Computed values

At the RPBE level, a (101̄0)-oriented surface of ZnNiSb₂ (space group No. 164) shows a ΔE_N (RPBE) of 1.68 eV. According to PBE, OsLi (space group No. 187) has a crystallographic density D_x of 11.85 g cm⁻³, an energy above the lowest-energy combination of other phases of 173 meV per atom, an E_coh of 4.84 eV atom⁻¹ and a Fermi-level density of states of 0.59 per eV per atom.